compound & symmetry & functional & remark & E$_{mix}$ (ref. In$_2$GaAlP$_4$ and In$_2$GaAlSb$_4$, both I$\bar{4}$) [meV per atom] \\
\hline
ordered In$_{0.5}$Ga$_{0.25}$Al$_{0.25}$Sb$_{0.75}$P$_{0.25}$ & P1 & HSE06 & doubtful: it includes the strain energy of another functional's geometry & 26.84 \\